- MeCp adsorbed on Ir(111): rev-vdW-DF2 shortest C–Ir bond length between adsorbate and surface 2.14 Å, longest carbon-carbon bond length in the adsorbate 1.50 Å